Simulation summary

Compound  Symmetry  Case  Functional  Remark  Result
LaAlO3 (amorphous)  -  reaction Al-O + HCl → Al-Cl + H-O of one molecule with one Al-O bond, in the reacted configuration of a chosen 1.73 Å Al–O bond whose attacked Al is bonded to 4 O and whose leaving O is bonded to 2 Al and 2 La at 84°, 118° and 131° to it  r2SCAN+rVV10  a learned potential made the glass; other bonds change too; the molecule falls apart with no barrier; the attacked bond doesn't fully break  Bader charge on the attacked Al atom 2.47 e; q_Bader(leaving O) -1.52 e; Bader charge of the chlorine from the molecule -0.82 e; net Bader charge on the transferring H 0.63 e
non-crystalline Ga-Zn oxide of metal composition Ga:Zn = 1:5  -  O atom (bonded to 2 Ga and 1 Zn; to 2 Ga and 2 Zn without the defect; 2.58 Å from the defect) at an O vacancy (charge +2; the missing O was bonded to 1 Ga and 2 Zn; nearest metals Zn at 1.8 Å, Zn at 1.8 Å, Ga at 2.9 Å, Zn at 3.1 Å and Zn at 3.5 Å)  r2SCAN  not checked against measurements; a learned potential made the glass; without the cell's charged background, about 0.2 eV higher per unit of positive charge; with the core hole its sign may differ  initial-state O 1s core-level binding energy shift relative to the O average in the defect-free film 0.35 eV; O 1s binding energy shift in the initial-state approximation, relative to the same atom without the defect 0.31 eV
adsorbate-free Pd (111) facet  -  O atom (in OH; bonded to H, and to Pd of the surface; accepting an H bond from O) of reacted H2O2 (split into 2 × OH (on Pd)), surface coverage 0.95 nm⁻²  r2SCAN ΔSCF on r2SCAN+rVV10 geometries  other products may be lower  O 1s binding energy (referenced to the Fermi level, calibrated to one measured line) 529.48 eV
amorphous indium gallium zinc oxide with an atomic ratio of In:Ga:Zn = 1:4:1  -  In atom (neighbours O at 2.03, 2.12, 2.12, 2.25 and 2.31 Å; nearest metal Ga at 2.99 Å; 2.46 Å from the defect) at an O vacancy (charge +2; the missing O was bonded to 3 In and 1 Ga; nearest metals In at 2.4 Å, In at 2.5 Å, In at 2.5 Å, Ga at 2.5 Å and Ga at 3.2 Å)  LAK ΔSCF on r2SCAN geometries  not checked against measurements; a learned potential made the glass; includes a lasting rearrangement of the glass; without the cell's charged background, about 0.2 eV higher per unit of positive charge  In 3d chemical shift in binding energy, referenced to the average of all In sites in the defect-free film 0.17 eV
an N vacancy with added H near the interface of Si3N4 on Si(001)  -  3.7 Å into the amorphous Si3N4 from interface 1  r2SCAN  one site in one model; one charge is only metastable; the glass itself may hold the carrier; the passivant doesn't stay bonded at the defect; its depth differs with its charge; the same calculation in HSE06 missed its lab check  ε(+2/+1) − E_VBM, Si -0.11 eV; ε(+2/0) − E_VBM, Si -0.36 eV; ε(+1/0) − E_VBM, Si -0.62 eV
diffusion of the pair of substitutional Mo and a vacancy on Si sites along the (110) twin boundary in MnP-type NiSi  -  -  PBEsol  not checked against measurements; a path might leave an antisite behind  migration barrier along [001] 2.02 eV; migration barrier along [1-10] 2.02 eV; lowest activation energy for migration along the boundary minus that in the bulk 0.65 eV; migration barrier in the easiest direction minus the bulk's, plus the segregation energy -1.19 eV
thermal atomic layer deposition of Ni2Al3 on the aluminum-terminated (10-11) surface of Ni2Al3 from Ni(TMEDA)Cl2 followed by Al(CH3)3  -  doses: 10 Pa for 2 s then 100 Pa for 10 s, with 5 s purges, tmeda: tetramethylethylenediamine  a mean-field microkinetic model on optB88-vdW//rev-vdW-DF2 (worse than guessing on published processes)  this model missed its lab check; the precursor already loosens a ligand as it lands; the model has no sink for the precursor's carbon, so any that stays limits growth; saturation is unsure, as dense layers rebuild the surface; the cycles deposit an excess of the co-reactant's metal, with solid C favoured; the co-reactant alone keeps depositing its own metal  net Al growth per cycle at 400 °C 2.8 atoms/nm²; net Ni growth per cycle at 400 °C 0.00 atoms/nm²
AlN  -  complex of oxygen substituting for nitrogen and oxygen substituting for nitrogen, charge -1, spin 1/2, about C1 symmetry, nucleus: Al with 1 O at 1.80 Å, 2 N at 1.90 to 1.91 Å and 1 Al at 2.54 Å, 2.9 Å from the atom with the most spin  DD-PBE0 on HSE06 geometries  this charge is never the stable one; the isotropic part lacks core polarization  isotropic ²⁷Al HFCC 196 MHz; ²⁷Al anisotropic hyperfine constant b (A∥ = a + 2b) 20.4 MHz
cubic Y2O3  -  vanadium substituting for yttrium, Y site with O coordination number 6 and average bond distance 2.28 Å, supercell moment 2 μB for charge 0, 3 μB for charge -1  HSE06  the host also self-traps holes; such energies were too low in their lab check  vertical optical emission energy, defect to valence band, charge -1 before capture 2.78 eV; optical ionization energy (vertical) for hole detrapping from charge 0 5.34 eV
single Na atom on bare low-quartz SiO2(0001) whose surface is closed by siloxane bridges  -  -  r2SCAN+rVV10  -  distance to the closest O atom at the transition state for the easiest surface hop 3.71 Å; adatom height at the transition state of the easiest hop, relative to the clean surface's outermost atom 3.37 Å; net Bader charge at the saddle point of the lowest-energy hopping path 0.10 e; unsigned Hirshfeld spin moment of the adatom in the transition state for the easiest hop 0.85 Bohr magnetons
decomposition of HCOOH* into COOH* and H* over Rh(111) with MeCp preadsorbed at 1.9 × 10¹⁴ cm⁻²  -  cell cross-section 1.57 nm^2  harmonic transition-state theory on optB88-vdW//rev-vdW-DF2  the same calculation in rev-vdW-DF2 missed its lab check on clean surfaces' barriers  log10 k_fwd (s⁻¹) at 200 °C 8.7; log10 k_fwd (s⁻¹) at 300 °C 9.4; log10 k_fwd (s⁻¹) at 400 °C 9.9; log10(k_rev/s⁻¹) at 300 °C, per site at unit coverages 2.9
ZrO2 in the tetragonal P42/nmc structure with Tm replacing 6.25% of the cations, charge-balanced by vacancies on 1.56% of the O sites  -  0 GPa, Zr30Tm2O63 quasirandom supercell, single configuration  HSE06  not checked against measurements  shortest pseudocubic lattice parameter 5.089 Å; median of the three pseudocubic lattice parameters 5.094 Å; length of the longest pseudocubic cell edge 5.179 Å
non-crystalline In-Ga oxide of metal composition In:Ga = 1:2  -  Ga atom (neighbours O at 1.87, 1.90, 1.93, 2.01 and 2.01 Å; nearest metal Ga at 2.80 Å; 2.31 Å from the defect) at interstitial H (charge +1; as a hydroxyl; nearest metals Ga at 2.3 Å, In at 2.7 Å, Ga at 3.1 Å, In at 3.3 Å and Ga at 3.3 Å)  LAK on r2SCAN geometries  such values missed their lab check; a learned potential made the glass  gallium-71 quadrupolar coupling C_Q -20.6 MHz; quadrupolar asymmetry parameter ηQ 0.61
gaseous CH  -  name: methylidyne  binary-encounter-Bethe (BEB) theory on G0W0 levels//ωB97X-D3(BJ)  this method missed its lab check  σ_max (total electron-impact ionization) 2.56 Å²
CH4 adsorbed on the CH3-precovered Al-terminated Al3Ta(110) surface (8.6 CH3/nm²)  -  cell cross-section 1.4 nm^2  r2SCAN+rVV10//rev-vdW-DF2  the same calculation in rev-vdW-DF2 missed its lab check on clean surfaces; the layer has a lower arrangement that the search missed  adsorbate binding energy (negative = attractive) -0.14 eV; ΔΔE_ads vs. clean surface (positive = weaker binding) 0.00 eV
(10-10) surface of β-Si3N4 terminated by NH2 (4.5 nm⁻²) and NH (4.5 nm⁻²)  -  etch step (*N)Si(OH)3 + H2O(g) + H2O(g) → *NH + H2O(g) + Si(OH)4(g) (H2O breaking the last Si-N back bond, with a second H2O as the proton's relay; once the site has reacted with 2 H2O; the site also has a dative bond to *NH2), supercell cross-section 1.32 nm²  HSE06-D3(BJ)//r2SCAN+rVV10 with a CCSD(T) cluster correction  r2SCAN+rVV10 missed its lab check on barriers; a barrierless path may exist; a higher saddle may lie on the way; a lower path may exist  Ea (from the adsorbed state) 1.45 eV; relative TS energy (separated reactants = 0) 0.18 eV; reverse barrier from an intermediate 2.12 eV; largest forward energy span between any two states of the reaction profile, including desorption 1.78 eV
GaN(0001) with a mixed termination of 75% Ga–NH2 and 25% Ga–NH3, after Br replaces 2.9 × 10¹⁴ NH2 per cm²  -  removal of one surface atom as GaBr3(g), 1.05 nm^2 surface supercell  r2SCAN+rVV10  not checked against measurements; a rebuilt layer, which a real surface needn't reach; an upper bound; the polar slab has an unscreened field  minimum removal energy over the sites sampled, any ligands coming from the surface 6.20 eV
polar orthorhombic (Pca21) HfO2 with Ce on 12.5% of the cation sites  -  (001) film at -2% biaxial strain, one quasi-random Hf28Ce4O64 cell, single domain, axis 1 the long one and 3 along the polarization as counted from fluorite  r2SCAN  not checked against measurements  elastic constant C44 94 GPa; elastic constant C55 93 GPa; elastic constant C66 137 GPa
diffusion of the interstitial O in bulk RuAl  -  -  r2SCAN  this method missed its lab check  migration energy barrier 1.60 eV
4H-SiC  -  complex of phosphorus substituting for carbon and nitrogen substituting for carbon, lowest formation energy configuration for each q  HSE06  not checked against measurements  hydrostatic strain-induced shift in formation energy for charge state q = +1 at ΔV/V = -1.5%, with EF at the valence band maximum 210 meV; hydrostatic strain-induced shift in formation energy for charge state q = +1 at ΔV/V = +1.5%, with EF at the valence band maximum -204 meV; formation enthalpy change of the defect in charge state +1 with -2% equibiaxial strain in the (001) plane, Fermi energy at the valence-band edge 566 meV; ΔE_form (-1% strain, uniaxial stress ∥ [100], q = +1, EF at VBM, most stable orientation) 143 meV; ΔE_form (+1% strain, uniaxial stress ∥ [100], q = +1, EF at VBM, most stable orientation) -76 meV
HfF4(100) surface  -  ligand transfer F* + AlCl(CH3)2 → Cl* + AlF(CH3)2, which hands Cl to a top Hf atom (originally bonded to 6 F; already with 1 Cl in place of as many F), 1.52 nm^2 surface supercell  rev-vdW-DF2//r2SCAN+rVV10  r2SCAN+rVV10 missed its lab check on barriers; a higher saddle may lie on the way; a lower path may exist; the saddle may be that of another motion  Ea from the adsorbed state 0.72 eV; transition-state energy vs. reactants at infinite separation -0.78 eV; transition-state energy relative to the adsorbed products 0.26 eV; effective activation energy Ea,eff (largest uphill climb from any state to a later one, desorption included) 1.87 eV
Sc substituting for one Al atom at a depth of 2.9 Å in Al-terminated NiAl(100)  -  -  rev-vdW-DF2  this method missed its lab check on pure metals; the clean slab may be magnetic  substitution energy of Sc for Al relative to bulk Sc and bulk Al 0.27 eV
TiC  Fm-3m  Cd dissolved, element-rich limits at μi = μi(pure element) or where a vacancy formation energy reaches zero, other compounds neglected  optB86b-vdW on r2SCAN geometries  the same calculation in r2SCAN missed its lab check  equilibrium activation energy for diffusion by the C vacancy mechanism, relative to its most stable site (Ti-rich limit) 3.02 eV; Q (V_C mechanism, equilibrium, C-rich, from the most stable site) 3.89 eV
gaseous FeF2(CO)2  -  name: dicarbonyldifluoroiron  CCSD(T)//ωB97X-D3(BJ)  not checked against measurements  vertical ionization potential 9.23 eV; E(neutral) − E(anion) with both at the neutral equilibrium geometry 0.42 eV